DFT results

Task: estimate the RPBE//rev-vdW-DF2 result for CHCC/NiSi(111) with mixed Ni/Si termination (remark: the same calculation in rev-vdW-DF2 missed its lab check).
Answer: formation energy relative to CH4(g) and H2(g) 5.13 eV

Task: estimate the DFT-r2SCAN result for an O vacancy near the interface of m-HfO2(001) on a-SiO2 (3.5 Å into the monoclinic HfO2 from interface 2, at a site bonded to 3 Hf, Fermi level at the VBM of monoclinic HfO2, against O2 molecules) (remark: one site in one model; not checked against measurements).
Answer: formation energy of the defect with charge q = 0 6.75 eV, formation energy of the defect with charge q = -1 11.27 eV and formation energy of the defect with charge q = -2 15.89 eV